First-principles data

We ran WC on monoclinic Zn2HfSnO6 (P21/c, monoclinic) (remark: doubtful: it includes the strain energy of another functional's geometry) and found that its E_mix (ref. ZnHfO3 and ZnSnO3, both Pnma) is 0.393 meV atom⁻¹.